First-principles data

- amorphous In-Ga oxide (In:Ga = 1:5), O atom (bonded to 3 Ga; 3.28 Å from the defect) at interstitial H (charge -1; as a hydroxyl; nearest metals Ga at 2.5 Å, In at 2.5 Å, Ga at 2.5 Å, Ga at 2.8 Å and In at 2.9 Å): HSE06 on r²SCAN geometries (remark: such values missed their lab check; a learned potential made the glass; metals trap two of the electrons, and in HSE06 such forms are almost never as stable as charge +1) quadrupole coupling C_Q of ¹⁷O 5.09 MHz
- surface step CH2C(O)CC(C)O* + O* → CHC(O)CC(C)O* + OH* on the (321) face of molybdenum: r²SCAN+rVV10//rev-vdW-DF2 (remark: the same calculation in rev-vdW-DF2 missed its lab check) activation barrier from the separately adsorbed reactants 1.22 eV